DFT results

amorphous Al2O3 with 7.2 OH per nm², carrying the product of O-H* + MoCp2H2 → O-MoH2(C5H5)* + CpH, H2 adsorbed, 1.11 nm² cell; r2SCAN+rVV10 (remark: one patch of a glass that a learned potential made; the slab has a lower form); adsorption-induced change in cell dipole moment, positive with the positive end outward: -0.03 e Å; ΔE_ZPE of adsorption: 0.06 eV; adsorption entropy from harmonic vibrational frequencies at 250 °C and 1 bar: -73 J/(mol K)
TiN(111), with a full layer of O in the places of the next N, and H on one O in three, bis(acetylacetonato)dicarbonylruthenium adsorbed, 1.62 nm² cell; r2SCAN+rVV10; adsorption-induced change in cell dipole moment, positive with the positive end outward: -0.12 e Å; ΔΦ: 0.14 eV; ΔE_ZPE of adsorption: 0.05 eV; adsorption entropy from harmonic vibrational frequencies at 250 °C and 1 bar: -262 J/(mol K)
bare W(110) slab, H2O adsorbed on a full inhibitor layer of butyltrihydroxysilane (bound by Si(nBu)(OH)3 → SiC4H11O3* + ½ H2; 5.4 per nm²), 1.48 nm² cell; r2SCAN+rVV10 (remark: includes a rearrangement of the surface); adsorption-induced change in cell dipole moment, positive with the positive end outward: 0.05 e Å; ΔΦ: -0.07 eV; ΔE_ZPE of adsorption: 0.06 eV; adsorption entropy from harmonic vibrational frequencies at 250 °C and 1 bar: -160 J/(mol K)
Ru(0001) surface covered by disordered RuO₂ with 3.8 OH/nm² (Ru native-oxide model), dicarbonyl(cyclopentadienyl)(ethyl)ruthenium adsorbed, 1.57 nm² cell; r2SCAN+rVV10 (remark: one patch of a glass that a learned potential made); adsorption-induced change in cell dipole moment, positive with the positive end outward: 0.58 e Å; ΔΦ: -0.66 eV; ΔE_ZPE of adsorption: 0.02 eV; adsorption entropy from harmonic vibrational frequencies at 250 °C and 1 bar: -195 J/(mol K)
hydroxylated hexagonal La₂O₃(0001) slab with a surface OH concentration of 10.0 nm⁻², RuO4 adsorbed, 1.20 nm² cell; r2SCAN+rVV10 (remark: an electron probably moves on adsorption; its electronic state is in doubt; the slab has a lower form; the surface has many forms, and lower ones may exist); adsorption-induced change in cell dipole moment, positive with the positive end outward: -0.53 e Å; ΔE_ZPE of adsorption: 0.03 eV; adsorption entropy from harmonic vibrational frequencies at 250 °C and 1 bar: -156 J/(mol K)
Si(100)-(2×1) surface with one NH₂ and one H per dimer and all NH₂ groups aligned on one side of the row, tricarbonyl(trimethylenemethane)ruthenium adsorbed, 1.18 nm² cell; r2SCAN+rVV10; adsorption-induced change in cell dipole moment, positive with the positive end outward: 0.00 e Å; ΔE_ZPE of adsorption: 0.02 eV; adsorption entropy from harmonic vibrational frequencies at 250 °C and 1 bar: -173 J/(mol K)
bare Co(0001) slab, dimethylbis(methylcyclopentadienyl)hafnium adsorbed, 1.47 nm² cell; r2SCAN+rVV10; adsorption-induced change in cell dipole moment, positive with the positive end outward: 1.43 e Å; ΔΦ: -1.75 eV; ΔE_ZPE of adsorption: -0.07 eV; adsorption entropy from harmonic vibrational frequencies at 250 °C and 1 bar: -230 J/(mol K)
Co native oxide surface model: wurtzite CoO(0001), 5.7 OH/nm², all bridging, H2O adsorbed on a full inhibitor layer of butylphosphonic acid (bound by BuPO3H2 → PC4H10O3* + H*; 2.8 per nm²), 1.40 nm² cell; r2SCAN+rVV10 (remark: includes a rearrangement of the surface); adsorption-induced change in cell dipole moment, positive with the positive end outward: -0.31 e Å; ΔE_ZPE of adsorption: 0.12 eV; adsorption entropy from harmonic vibrational frequencies at 250 °C and 1 bar: -155 J/(mol K)
methylated amorphous SiO2 (a model of SiOCH), with 2.8 Si-CH3 and 1.4 OH per nm², carrying the product of O-H* + Mo(NMe2)4 → O-Mo(NMe2)3* + HNMe2, H2 adsorbed, 1.45 nm² cell; r2SCAN+rVV10 (remark: a bond of the adsorbed molecule is much longer than in the gas; one patch of a glass that a learned potential made; the slab may have a lower form); adsorption-induced change in cell dipole moment, positive with the positive end outward: -0.04 e Å; ΔE_ZPE of adsorption: 0.19 eV; adsorption entropy from harmonic vibrational frequencies at 250 °C and 1 bar: -133 J/(mol K)
bare Ru(0001) slab, H2 adsorbed on a full inhibitor layer of 2,2,6,6-tetramethyl-3,5-heptanedione (enol) (bound by Hthd → C11H19O2* + ½ H2; 1.9 per nm²), 1.57 nm² cell; r2SCAN+rVV10; adsorption-induced change in cell dipole moment, positive with the positive end outward: 0.02 e Å; ΔΦ: -0.03 eV; ΔE_ZPE of adsorption: 0.12 eV; adsorption entropy from harmonic vibrational frequencies at 250 °C and 1 bar: -117 J/(mol K)
hydrogen-terminated 4H-SiC(0001) surface with one H bonded to each topmost Si, tetrakis(ethylmethylamido)hafnium adsorbed, 1.56 nm² cell; r2SCAN+rVV10 (remark: on the hexagonally stacked one of this polytype's two terraces); adsorption-induced change in cell dipole moment, positive with the positive end outward: 0.08 e Å; ΔE_ZPE of adsorption: 0.01 eV; adsorption entropy from harmonic vibrational frequencies at 250 °C and 1 bar: -212 J/(mol K)
non-crystalline HfO₂ with 6.7 surface OH groups per square nanometer, H2O adsorbed on a full inhibitor layer of 2,2,6,6-tetramethyl-3,5-heptanedione (enol) (bound by Hthd + OH* → C11H19O2* + H2O; 1.7 per nm²), 1.19 nm² cell; r2SCAN+rVV10 (remark: one patch of a glass that a learned potential made); adsorption-induced change in cell dipole moment, positive with the positive end outward: -0.07 e Å; ΔE_ZPE of adsorption: 0.12 eV; adsorption entropy from harmonic vibrational frequencies at 250 °C and 1 bar: -160 J/(mol K)
pristine (100) surface of TiC, bis(ethylcyclopentadienyl)ruthenium adsorbed, 1.21 nm² cell; r2SCAN+rVV10; adsorption-induced change in cell dipole moment, positive with the positive end outward: 0.32 e Å; ΔΦ: -0.46 eV; ΔE_ZPE of adsorption: -0.01 eV; adsorption entropy from harmonic vibrational frequencies at 250 °C and 1 bar: -190 J/(mol K)
clean C54-TiSi₂(001), H2 adsorbed on a full inhibitor layer of aniline (bound by aniline → C6H6N* + H*; 4.5 per nm²), 1.57 nm² cell; r2SCAN+rVV10 (remark: the slab has a lower form); adsorption-induced change in cell dipole moment, positive with the positive end outward: 0.01 e Å; ΔΦ: -0.02 eV; ΔE_ZPE of adsorption: 0.14 eV; adsorption entropy from harmonic vibrational frequencies at 250 °C and 1 bar: -118 J/(mol K)
non-crystalline Ta₂O₅ with 4.7 surface OH groups per square nanometer, H2O adsorbed on a full inhibitor layer of ethanol (bound by EtOH + OH* → C2H5O* + H2O; 4.7 per nm²), 1.27 nm² cell; r2SCAN+rVV10 (remark: one patch of a glass that a learned potential made; the slab has a lower form); adsorption-induced change in cell dipole moment, positive with the positive end outward: 0.00 e Å; ΔE_ZPE of adsorption: 0.11 eV; adsorption entropy from harmonic vibrational frequencies at 250 °C and 1 bar: -151 J/(mol K)
amorphous Si3N4 with 4.3 NH2 and 4.3 NH per nm², carrying the product of N-H* + Ru(acac)2(CO)2 → N-Ru(acac)(CO)2* + Hacac, H2 adsorbed, 2.33 nm² cell; r2SCAN+rVV10 (remark: one patch of a glass that a learned potential made; the precursor's own reaction is doubtful; the slab has a lower form); adsorption-induced change in cell dipole moment, positive with the positive end outward: 0.21 e Å; ΔE_ZPE of adsorption: 0.16 eV; adsorption entropy from harmonic vibrational frequencies at 250 °C and 1 bar: -121 J/(mol K)
GaN(0001) with three OH and one H₂O per four surface Ga atoms, MoF6 adsorbed, 1.05 nm² cell; r2SCAN+rVV10 (remark: includes a surface proton's move; the polar slab has an unscreened field; the slab has a lower form); adsorption-induced change in cell dipole moment, positive with the positive end outward: -0.84 e Å; ΔE_ZPE of adsorption: 0.04 eV; adsorption entropy from harmonic vibrational frequencies at 250 °C and 1 bar: -211 J/(mol K)
Cu2O(100) with 5.6 bridging OH per nm² (a model of copper's native oxide), carrying the product of O-H* + Ru(EtCp)(NC4H4) → O-Ru(EtCp)* + pyrrole, H2 adsorbed, 1.43 nm² cell; r2SCAN+rVV10 (remark: the precursor's own reaction is doubtful); adsorption-induced change in cell dipole moment, positive with the positive end outward: 0.00 e Å; ΔE_ZPE of adsorption: 0.06 eV; adsorption entropy from harmonic vibrational frequencies at 250 °C and 1 bar: -80 J/(mol K)
Cl(0.5 ML, fourfold hollow)/Cu(100) in a c(2×2) structure, HfCl4 adsorbed, 1.01 nm² cell; r2SCAN+rVV10; adsorption-induced change in cell dipole moment, positive with the positive end outward: -0.08 e Å; ΔΦ: 0.15 eV; ΔE_ZPE of adsorption: 0.01 eV; adsorption entropy from harmonic vibrational frequencies at 250 °C and 1 bar: -157 J/(mol K)
bare Ir(111), tetrakis(dimethylamido)hafnium adsorbed, 1.02 nm² cell; r2SCAN+rVV10; adsorption-induced change in cell dipole moment, positive with the positive end outward: 0.93 e Å; ΔΦ: -1.66 eV; ΔE_ZPE of adsorption: 0.11 eV; adsorption entropy from harmonic vibrational frequencies at 250 °C and 1 bar: -310 J/(mol K)
bare Mo(110), dimethylbis(methylcyclopentadienyl)hafnium adsorbed, 1.12 nm² cell; r2SCAN+rVV10 (remark: the adsorbed molecule has a nearly broken bond); adsorption-induced change in cell dipole moment, positive with the positive end outward: 0.86 e Å; ΔΦ: -1.45 eV; ΔE_ZPE of adsorption: -0.25 eV; adsorption entropy from harmonic vibrational frequencies at 250 °C and 1 bar: -232 J/(mol K)
amorphous MoO₃, OH coverage 4.1 nm⁻² (native MoOx model), bis(ethylbenzene)molybdenum adsorbed, 1.46 nm² cell; r2SCAN+rVV10 (remark: one patch of a glass that a learned potential made); adsorption-induced change in cell dipole moment, positive with the positive end outward: 1.80 e Å; ΔE_ZPE of adsorption: 0.15 eV; adsorption entropy from harmonic vibrational frequencies at 250 °C and 1 bar: -209 J/(mol K)
hydroxylated rutile SnO₂(110), with 4.7 terminal OH and 4.7 bridging OH per nm², HfCl4 adsorbed, 1.29 nm² cell; r2SCAN+rVV10 (remark: sensitive to the slab's thickness); adsorption-induced change in cell dipole moment, positive with the positive end outward: -0.92 e Å; ΔE_ZPE of adsorption: -0.03 eV; adsorption entropy from harmonic vibrational frequencies at 250 °C and 1 bar: -170 J/(mol K)